Calculated properties

Within r²SCAN, orthorhombic SnB₅O₇F₃ (space group Cmc2₁, No. 36) is found to have an isochoric specific heat at 298 K of 0.652 J/(g K).

Within r²SCAN, monoclinic bismuth titanate is found to have an isochoric specific heat at 298 K of 0.324 J/(g K).

MnC4N6 (space group P42/mnm) was studied in r²SCAN, where its isochoric specific heat at 298 K equals 0.939 J/(g K).

Within r²SCAN, Sc4Ti3O12 (space group P1) is found to have an isochoric specific heat at 298 K of 0.683 J/(g K).

Within r²SCAN, trigonal CaAl₂C₂ (space group P-3m1, No. 164) is found to have an isochoric specific heat at 298 K of 0.758 J/(g K).

trigonal GeSiAsP (space group P3m1, No. 156) was studied in r2SCAN+rVV10, where its isochoric specific heat at 298 K equals 0.420 J/(g K).

monoclinic InGa₃O₆ (space group Cm, No. 8) was studied in r²SCAN, where its isochoric specific heat at 298 K equals 0.447 J/(g K).

Within r²SCAN, monoclinic MgZnGe₂O₆ (space group C2/c, No. 15) is found to have an isochoric specific heat at 298 K of 0.548 J/(g K).

calcite-type aluminum orthoborate (space group R-3c, No. 167) was studied in r²SCAN, where its isochoric specific heat at 298 K equals 0.803 J/(g K).

BaLaCuTe3 (space group P21/m) was studied in r2SCAN+rVV10, where its isochoric specific heat at 298 K equals 0.203 J/(g K).

monoclinic SrCa₅Te₆ (space group C2/m, No. 12) was studied in r2SCAN+rVV10, where its isochoric specific heat at 298 K equals 0.275 J/(g K).

orthorhombic BaFe₂(P₂O₇)F₂ (space group Pmmn, No. 59) was studied in r2SCAN+U, where its isochoric specific heat at 298 K equals 0.542 J/(g K).

Within r2SCAN+rVV10, YInSe2 (space group R-3m) is found to have an isochoric specific heat at 298 K of 0.268 J/(g K).

monoclinic BiCo₂BP₂O₁₀ (space group P2₁/m, No. 11) was studied in r2SCAN+U, where its isochoric specific heat at 298 K equals 0.462 J/(g K).

Within r²SCAN, triclinic Na₂Zn(SeO₄)₂·2H₂O (space group P-1, No. 2) is found to have an isochoric specific heat at 298 K of 0.708 J/(g K).

Within r²SCAN, Zn2SnSiAs4 (space group I-42m) is found to have an isochoric specific heat at 298 K of 0.319 J/(g K).

Within r²SCAN, tetragonal B₂AsP (space group I-42d, No. 122) is found to have an isochoric specific heat at 298 K of 0.493 J/(g K).

tetragonal BaCdPF (space group P4/nmm, No. 129) was studied in r²SCAN, where its isochoric specific heat at 298 K equals 0.314 J/(g K).

Within r²SCAN, half-Heusler ZrNiGe is found to have an isochoric specific heat at 298 K of 0.311 J/(g K).

Within r2SCAN+U, orthorhombic LiVPO₄ (space group Cmcm, No. 63) is found to have an isochoric specific heat at 298 K of 0.756 J/(g K).

Within r²SCAN, kesterite Ag₂ZnGeS₄ (space group I-4, No. 82) is found to have an isochoric specific heat at 298 K of 0.378 J/(g K).

Within r2SCAN+U, monoclinic Ca₂MnTa₂O₈ (space group C2/c, No. 15) is found to have an isochoric specific heat at 298 K of 0.402 J/(g K).

tetragonal CsIn₃ (space group I-4m2, No. 119) was studied in r²SCAN, where its isochoric specific heat at 298 K equals 0.206 J/(g K).

Within r²SCAN, CdGa4P4S (space group R3m) is found to have an isochoric specific heat at 298 K of 0.402 J/(g K).